Relaxed structures from a DFT study of a free-standing 2.97 nm thick (111) film of TaC (Fm-3m); 23 atomic layers, both faces Ta-terminated

They can include metastable forms, forms that only their symmetry keeps from distorting, and reference structures, such as a clean host or a free molecule. Many lattices were held, and may come from another functional.

A film (11 C and 12 Ta atoms), relaxed in PBEsol:
23
Lattice="3.1587 0 0 1.5793 2.7355 0 0 0 43.4" pbc="T T F"
Ta 3.159 1.824 7.742
C 0 0 8.862
Ta 1.579 0.912 10.162
C 3.159 1.824 11.465
Ta 0 0 12.767
C 1.579 0.912 14.016
Ta 3.159 1.824 15.29
C 0 0 16.583
Ta 1.579 0.912 17.872
C 3.159 1.824 19.14
Ta 0 0 20.398
C 1.579 0.912 21.7
Ta 3.159 1.824 23.002
C 0 0 24.26
Ta 1.579 0.912 25.528
C 3.159 1.824 26.817
Ta 0 0 28.11
C 1.579 0.912 29.384
Ta 3.159 1.824 30.633
C 0 0 31.935
Ta 1.579 0.912 33.238
C 3.159 1.824 34.538
Ta 0 0 35.658

A film (11 C and 12 Ta atoms), relaxed in r2SCAN:
23
Lattice="3.1587 0 0 1.5793 2.7355 0 0 0 43.4" pbc="T T F"
Ta 3.159 1.824 7.615
C 0 0 8.751
Ta 1.579 0.912 10.058
C 3.159 1.824 11.378
Ta 0 0 12.694
C 1.579 0.912 13.948
Ta 3.159 1.824 15.236
C 0 0 16.545
Ta 1.579 0.912 17.839
C 3.159 1.824 19.118
Ta 0 0 20.398
C 1.579 0.912 21.7
Ta 3.159 1.824 23.002
C 0 0 24.282
Ta 1.579 0.912 25.561
C 3.159 1.824 26.855
Ta 0 0 28.164
C 1.579 0.912 29.452
Ta 3.159 1.824 30.706
C 0 0 32.022
Ta 1.579 0.912 33.342
C 3.159 1.824 34.649
Ta 0 0 35.785
